Simulation summary

trigonal Gd1 Ni3 in P3m1, #156
functional: r2SCAN
formation energy from the elements: -0.29 eV/atom

monoclinic Al1 Li1 S4 Zn2 in Pc, #7
functional: r2SCAN
volumetric mass density: 3.10 g/cc
decomposition energy ΔEd (compound minus competing phases): 10 meV/atom
cohesive energy per atom: 3.71 eV/atom